Computed values

| Compound | Case | Method | Remark | b(¹⁹⁵Pt) (A<sub>∥</sub> = a<sub>iso</sub> + 2b) [MHz] |
|---|---|---|---|---|
| c-elemental silicon | Se<sub>Si</sub>-Pt<sub>Si</sub>, charge +1, spin 1/2, about C1 symmetry, nucleus: Pt with 3 Si at 2.32 to 2.34 Å and 1 Se at 2.52 Å, part of the defect and with the most spin | PBEsol on HSE06 geometries | transition-metal guests' couplings missed their lab check; sensitive to the k-mesh; rough, as it's sensitive to the k-mesh; the orbital term is left out, and may be large | 137 |